DFT results

Formula & Symmetry & Case & Theory & Remark & E$_{surf}$ [J m⁻²] & experimental value \\
\hline
alpha-cristobalite SiO$_2$ & P4$_1$2$_1$2, #92 & (001)-oriented surface, 5.3 Å thick film & PBE+D3 & doubtful: it includes the strain energy of another functional's geometry & 1.96 & SiO2 (amorphous): mean surface energy 0.26 J/m² (296 K, total surface energy (enthalpy), heat of solution) \\
chalcopyrite CuInSe$_2$ & I$\bar{4}$2d, #122 & (110)-oriented surface, 8.3 Å thick film & LDA & doubtful: it includes the strain energy of another functional's geometry & 0.50 & - \\
orthorhombic In$_2$GaP$_3$ & Imm2, #44 & (010)-oriented surface, 12.1 Å thick film & PET-OMat-S (machine-learned potential) & - & 0.62 & - \\
orthorhombic MoReS$_2$Te$_2$ & Imm2, #44 & (110)-oriented surface, 10.1 Å thick film & r2SCAN & doubtful: it includes the strain energy of another functional's geometry & 0.45 & - \\